formula, system, theory, remark, "vertical trap level above EV of InP, charge state 0 → +1 [eV]", ionic relaxation energy in charge state +1 after a vertical transition from charge state 0 [eV], configuration coordinate displacement ΔQ for the +1/0 transition [amu^½ Å]
interstitial H near the interface of HfO2 on In-terminated InP(001), "1.5 Å into the InP from interface 2, the lower cation-terminated (001) face of InP against HfO2, bonded to 1 P at charge +1, bonded to 1 P at charge -1", hybrid DFT (HSE06), one site in one model; one charge is only metastable; a charge may be bound only by the small cell; this method missed its lab check; includes rebonding, 1.26, 0.58, 5.1